DFT results

orthorhombic barium indate (space group Pmm2), neutral H_i, supercell size: 36 atoms, reference: pure elements by SevenNet-l3i5 (machine-learned potential) => energy of formation -0.78 eV
trigonal Au4AgCu2Sn5 (space group P3m1), neutral V_Sn (site 2 of 5), supercell size: 36 atoms, reference: pure elements by MACE-MPA-0 (machine-learned potential) => energy of formation 1.04 eV
tetragonal Sr2Ir2InSi (space group P4mm), neutral V_Sr (9-fold site), supercell size: 24 atoms, reference: pure elements by PBEsol => energy of formation 1.70 eV
ScHfZr2 (space group P4/mmm), neutral Sc-on-Hf antisite, 32-atom cell, from the pure elements by vdW-DF-cx (remark: doubtful: it includes the strain energy of another functional's geometry) => energy of formation -0.18 eV
Ti2AgAl3 (space group P3m1), neutral Al-on-Ag antisite, 24-atom cell, from the pure elements by vdW-DF (remark: doubtful: it includes the strain energy of another functional's geometry) => energy of formation 0.09 eV
tetragonal BaPtGa3 (space group I4mm), neutral Ga_Pt, supercell size: 25 atoms, reference: pure elements by PET-OMat-S (machine-learned potential) => energy of formation 0.77 eV
orthorhombic PdAu5In2 (space group Pbam), neutral V_Au (site 3 of 3), supercell size: 32 atoms, reference: pure elements by r2SCAN => energy of formation 0.19 eV
tetragonal Zr4NbZn5 (space group P4/mmm), neutral V_Zn (site 2 of 3), supercell size: 40 atoms, reference: pure elements by PET-OMAD-S (machine-learned potential) => energy of formation 1.64 eV
tetragonal Pt4Pd4Bi (space group I4/mmm), neutral H_i, supercell size: 27 atoms, reference: pure elements by r2SCAN => energy of formation 0.24 eV
trigonal Mo2VSe2Te4 (space group P3m1), neutral Va_Se (site 2 of 2), supercell size: 36 atoms, reference: pure elements by r2SCAN (remark: doubtful: it includes the strain energy of another functional's geometry) => energy of formation 1.52 eV
triclinic GaAlAsSb (space group P1), neutral Sb_As (site 2 of 3), supercell size: 36 atoms, reference: pure elements by r2SCAN => energy of formation 0.55 eV
monoclinic Au5Cu7 (space group C2/m), neutral V_Cu (site 3 of 4), Cu-rich limit, 36-atom supercell by r2SCAN => energy of formation 0.80 eV
Sr2CaPt7Si2 (space group C2/m), neutral Pt vacancy (site 2 of 3), 36-atom cell, from the pure elements by PBEsol => energy of formation 2.24 eV
rhombohedral GeSi11 (space group R3), neutral V_Si (site 3 of 7), Si-rich limit, 48-atom supercell by r2SCAN => energy of formation 3.94 eV
monoclinic Pd3AuTe8 (space group C2/m), neutral V_Pd (site 2 of 2), supercell size: 36 atoms, reference: pure elements by r2SCAN => energy of formation 1.52 eV
monoclinic Y3RhPd2In2Sn (space group Cm), neutral V_Y (site 2 of 2), supercell size: 27 atoms, reference: pure elements by LDA (remark: doubtful: it includes the strain energy of another functional's geometry) => energy of formation 3.85 eV
monoclinic Ga2AlTe3 (space group C2/m), neutral O_i, supercell size: 36 atoms, reference: pure elements by rVV10 => energy of formation -3.41 eV
tetragonal TiAl3N4 (space group I4/mmm), neutral V_Al (site 1 of 2), supercell size: 40 atoms, reference: pure elements by r2SCAN => energy of formation 0.48 eV
SrCu2GeS4 (space group P3221), neutral S interstitial, 24-atom cell, from the pure elements by BEEF-vdW (remark: doubtful: it includes the strain energy of another functional's geometry) => energy of formation 1.16 eV
monoclinic PtPd3Te8 (space group C2/m), neutral Pd_i, supercell size: 36 atoms, reference: pure elements by r2SCAN => energy of formation -0.02 eV
tetragonal Ca4Sb2S (space group I-42d), neutral Ca_i, supercell size: 28 atoms, reference: pure elements by AM05 (remark: doubtful: it includes the strain energy of another functional's geometry) => energy of formation 2.65 eV
cubic La3ZrO (space group Pm-3m), neutral V_Zr, supercell size: 40 atoms, reference: pure elements by MACE-MPA-0 (machine-learned potential) => energy of formation 0.58 eV
ZrNbW4 (space group F-43m), neutral Zr vacancy, 24-atom cell, from the pure elements by LDA (remark: doubtful: it includes the strain energy of another functional's geometry) => energy of formation 6.06 eV
rhombohedral Mn3Sn2S2 (space group R-3m), neutral V_Mn, supercell size: 28 atoms, reference: pure elements by TM (remark: doubtful: it includes the strain energy of another functional's geometry) => energy of formation 1.40 eV